With r2SCAN meta-GGA, we obtain for oxygen vacancy near the a-HfO2/a-InGaZn4O7 interface (0.9 Å into the amorphous InGaZn4O7 from interface 2, total charge +2, reaction: H in the O vacancy + H on a nearby anion → the vacancy + H2) (remark: one path at one site in one model; the H2 is bound to the site; an end point may not be fully relaxed; more than one step, with one saddle converged; the path dips below its start; not checked against measurements) an E_a (forward) of 2.17 eV.
Calculations on Al2O3 (R-3c) (corundum-type structure, in shear on (0001) along [2-1-10], other stresses relaxed) with r2SCAN meta-GGA yield a modulus of rigidity at low strain of 151 GPa.